With DFT-HSE06, we obtain for gallium at the tin position (GaSn) in rutile SnO₂ [P4₂/mnm] (charge 0, spin 1/2, about C2v symmetry, nucleus: Sn with 6 O at 2.05 to 2.09 Å, 4.84 Å from the atom with the most spin, mean of 4 alike) (remark: the isotropic part lacks core polarization) a smallest-magnitude ¹¹⁹Sn A-tensor principal component of 11.1 MHz, a principal ¹¹⁹Sn hyperfine coupling constant of intermediate magnitude of 13.1 MHz and a largest-magnitude principal value of the ¹¹⁹Sn hyperfine tensor of 13.2 MHz.
With DFT-HSE06, we obtain for the vacancy–tin complex (VGa–SnIn) in InGaZnO₄ [P2/m] (Ga and Zn ordered in rows, charge -1, spin 1/2, on the In site with 6 O at a mean 2.19 Å, about C1 symmetry, nucleus: Sn with 6 O at 2.01 to 2.14 Å, part of the defect, 4.86 Å from the atom with the most spin) (remark: the isotropic part lacks core polarization) a smallest-magnitude ¹¹⁹Sn A-tensor principal component of 9.14 MHz, a principal ¹¹⁹Sn hyperfine coupling constant of intermediate magnitude of 10.3 MHz and a largest-magnitude principal value of the ¹¹⁹Sn hyperfine tensor of 10.4 MHz.